ordered Si0.5Ge0.5 in Cm, (010) facet, 5.9 Å thick hydrogen-passivated film / PBE0@PBE / electron affinity χ: 2.66 eV
delta′-NbN in P6_3/mmc, (11-20) facet, film thickness 4.5 Å / PET-OMat-S (machine-learned potential) / E_surf: 2.21 J m-2